Simulation summary

At the HSE06 hybrid DFT level, vanadium at the Ta position (site 3 of 3) in Ta5Mo4 (space group No. 164) (sublattice concentration 1/20) (remark: doubtful: it includes the strain energy of another functional's geometry) shows a substitution energy E_sub of 0.23 eV. At the r2SCAN meta-GGA level, the point defect Ga(Al) (site 2 of 2) in La12AgAl3 (space group No. 123) (sublattice concentration 1/6) shows a substitution energy E_sub of -0.33 eV. At the DFT (PBEsol) level, the point defect Fe(Ru) (site 1 of 3) in Ca2Ru3CoGe4 (space group No. 115) (sublattice concentration 1/9) (remark: doubtful: it relaxed to a cell whose proportions differ from the given one's by over 8%) shows a substitution energy E_sub of 0.38 eV. At the DFT (PBEsol) level, the point defect Sb(S) (site 2 of 3) in a sheet of Sn2S3Te (sublattice concentration 1/18) shows a substitution energy E_sub of 1.29 eV. At the r²SCAN+SOC level, Ir substituting for Zn in Ti2ZnN (space group P63/mmc) (1 in 8) (remark: doubtful: it includes the strain energy of another functional's geometry) shows a substitution energy E_sub of -0.53 eV. At the SevenNet-l3i5 (machine-learned potential) level, the point defect Mg(Al) in Ga2AlAsSb2 (space group No. 8) (sublattice concentration 1/6) shows a substitution energy E_sub of -0.18 eV. According to r2SCAN meta-GGA, the point defect Zn(Al) (next to 4 Rh and 4 Ru) in RuRhCoAl3 (space group No. 99) (sublattice concentration 1/12) has a substitution energy E_sub of 1.57 eV. According to PET-OMat-S (machine-learned potential), Y substituting for Ag in chalcopyrite AgInS2 (space group I-42d) (1 in 8) has a substitution energy E_sub of -2.21 eV. At the PET-OMat-S (machine-learned potential) level, the point defect Ag(Ir) in Ir2ZnAl (space group No. 123) (sublattice concentration 1/16) shows a substitution energy E_sub of 0.84 eV. According to PET-MAD-S 1.6 (machine-learned potential), the point defect Si(Ge) (site 8 of 9) in Ge9C (space group No. 160) (sublattice concentration 1/36) has a substitution energy E_sub of -0.40 eV. At the r2SCAN meta-GGA level, the point defect Ge(As) (4-fold site) in La2Rh4NiAs3 (space group No. 21) (sublattice concentration 1/9) shows a substitution energy E_sub of 0.60 eV. According to HSE06 hybrid DFT, the point defect As(Sb) in Ga4P3Sb (space group No. 38) (sublattice concentration 1/4) (remark: doubtful: it includes the strain energy of another functional's geometry) has a substitution energy E_sub of -0.94 eV. According to MACE-MPA-0 (machine-learned potential), P substituting for S (site 3 of 3) in CsAgTeS3 (space group P21/c) (1 in 12) has a substitution energy E_sub of 1.36 eV. At the optB86b-vdW level, the point defect Cd(Bi) in Ca2Bi2Se5 (space group No. 164) (sublattice concentration 1/8) (remark: doubtful: it includes the strain energy of another functional's geometry) shows a substitution energy E_sub of 0.77 eV. According to r2SCAN meta-GGA, Bi substituting for Cd in CdIn2O4 (space group I41/amd) (1 in 4) has a substitution energy E_sub of 1.59 eV. At the DFT (PBEsol) level, the point defect Cd(Al) (4-fold site) in SrAg2Al2 (space group No. 67) (sublattice concentration 1/12) shows a substitution energy E_sub of 0.22 eV.